Computed values

With HSE06 ΔSCF on r2SCAN geometries, we obtain for a Zn atom (neighbours O at 1.97, 2.00, 2.02 and 2.04 Å; nearest metal Ga at 3.03 Å) in amorphous mixed oxide of indium, gallium and zinc in the atomic proportions 2:2:1 (quenched structure 5, no defects) (remark: not checked against measurements; a learned potential made the glass) a Zn 2p XPS binding energy shift vs. the mean over Zn atoms in the defect-free film of 0.13 eV.
With harmonic transition-state theory on RPBE//rev-vdW-DF2, we obtain for C<sub>2</sub>H<sub>4</sub>* → 2 CH<sub>2</sub>* on Si-terminated NbSi<sub>2</sub>(10-12) a log10 of the forward rate constant in s⁻¹ at 200 °C of 2.2, a log10 of the forward rate constant in s⁻¹ at 300 °C of 4.2, a log10 of the forward rate constant in s⁻¹ at 400 °C of 5.5, a 300 °C reverse rate constant per site at unit coverages, log10(k/s⁻¹) of 2.2 and a log10 of the reaction probability per incident gas molecule at 300 °C of -9.2.
With RPBE, we obtain for P substituting for Al at the metastable form of the coincidence interface of RuAl(110) with O-terminated α-quartz SiO2(0001) (A = 1.26 nm² per solute, coincidence lattice of 10:6 surface meshes, azimuthal rotation 0°, SiO<sub>2</sub> strained by 1.1% and -1%) (remark: not checked against measurements; an idealized interface, with no sites tried inside the SiO2; the partner has distorted; the clean interface may be only metastable; the host has moments that may be an artifact; the interface was relaxed in a higher electronic state) a minimum segregation energy over all sites, relative to a substitutional site in bulk RuAl (negative if bound) of -0.51 eV.
With DFT-r2SCAN, we obtain for an O atom (bonded to 1 In and 2 Ga at 1.80 to 2.08 Å) in amorphous InGaZnO4 of low density (5.53 g/cm³) (defect-free, quenched sample 7) (remark: such values missed their lab check; a learned potential made the glass) a ¹⁷O quadrupole coupling C_Q (eQV_zz/h) of 5.37 MHz and a quadrupolar asymmetry parameter η<sub>Q</sub> of 0.19.
Calculations on bis(cyclopentadienyl)ruthenium adsorbed on a full inhibitor layer of (dimethylamino)trimethylsilane (bound by SiMe3(NMe2) + H* → SiC3H9* + C2H7N; 2.8 per nm²) on amorphous SiO<sub>2</sub> surface bearing 4.1 OH groups per nm² (slab cell with a surface area of 1.45 nm²) with transition-state theory on ωB97M-V//r2SCAN+rVV10 (remark: not checked against measurements; one patch of a glass that a learned potential made; the slab has a lower form; with estimated vibrations) yield a k<sub>B</sub> T² d ln k<sub>des</sub>/dT for molecular desorption at 250 °C of 0.53 eV, a log10 of the first-order rate constant for molecular desorption in s⁻¹ at 150 °C of 9.9, a log10 of the first-order rate constant for molecular desorption in s⁻¹ at 250 °C of 11.2 and a log10 of the first-order rate constant for molecular desorption in s⁻¹ at 350 °C of 12.0.
Calculations on an O atom (bonded to 2 In and 2 Zn at 1.99 to 2.25 Å) in amorphous mixed oxide of indium, gallium and zinc in the atomic proportions 4:1:1 (quenched structure 1, no defects) with DFT-r2SCAN (remark: such values missed their lab check; a learned potential made the glass; the sign means little, as η is near 1) yield a ¹⁷O quadrupole coupling C_Q (eQV_zz/h) of -1.55 MHz and a quadrupolar asymmetry parameter η<sub>Q</sub> of 0.97.
With B2GP-PLYP-D3(BJ)//ωB97X-D3(BJ), we obtain for the gas-phase dissociation SnMe2(SiH3) → SnMe(SiH3) + CH3 (remark: not checked against measurements) a BDE at 0 K of 1.73 eV.
Calculations on the recoil ejection of SiCl from the surface of Si(111) with singly terminated top-layer atoms (0.9 per nm² carrying Cl instead of H, any others keeping H) (whole SiCl group kicked along the outward surface normal, 3 Si–Si bonds to the surface, group's Si atom 2.09 Å below the topmost atom, 1.15 nm² cell, 0 K) with DFT-r2SCAN (remark: this method missed its lab check on differences between elements' cohesive energies) yield a single-point removal energy of neutral SiCl with no geometry optimization of 6.30 eV.
Calculations on an isolated system of one neutral sulfur atom and one neutral yttrium atom (lowest-lying state found, classical elastic scattering, repulsive part of the interaction, vs. relative kinetic energy) with scalar-relativistic ωB97M-V (remark: not checked against measurements) yield an elastic momentum-transfer cross section Q<sub>m</sub> at 100 eV of 4.04 Å², an elastic momentum-transfer cross section Q<sub>m</sub> at 300 eV of 2.40 Å², an elastic momentum-transfer cross section Q<sub>m</sub> at 1000 eV of 1.15 Å² and an elastic momentum-transfer cross section Q<sub>m</sub> at 3000 eV of 0.549 Å².
Calculations on Ga-site-doped GaAs (F-43m) with 3.4×10²⁰ Cd atoms per cm³ (1.56% of that sublattice) (neutral dopants in a periodic supercell, undoped r2SCAN lattice parameters, without SOC) with DFT-r2SCAN (remark: not checked against measurements) yield a change in VBM energy due to doping, with the host atom cores as reference of 0.073 eV, an unfolded weight at the valence band edge E<sub>v</sub> of 92 %, an atom-projected weight of Cd at the valence band edge E<sub>V</sub> of 2.4 %, a shift of the conduction band minimum on doping, referenced to the host atomic cores of 0.030 eV, a fraction of spectral weight preserved at the conduction band edge of 98 % and a Cd share of the CB edge of 0.2 %.
Calculations on Ga(C<sub>4</sub>H<sub>11</sub>N)H<sub>3</sub> in the solid state (where C<sub>4</sub>H<sub>11</sub>N has the SMILES string CC(C)(C)N) (molecular crystal, space group Pnma, Z = 4) with rev-vdW-DF2 yield a mean Ga-N bond length of 2.094 Å, a min. intermol. H-H dist. of 2.20 Å, an intermolecular d<sub>min</sub>(C···H) of 3.01 Å, an intermolecular d<sub>min</sub>(N···H) of 3.09 Å and an intermolecular d<sub>min</sub>(Ga···N) of 4.18 Å.
Calculations on interstitial hydrogen diffusion in magnesium oxide (path: the lowest for long-range travel, charge +1) with DFT-HSE06 (remark: not checked against measurements) yield an E<sub>mig</sub> of 0.36 eV.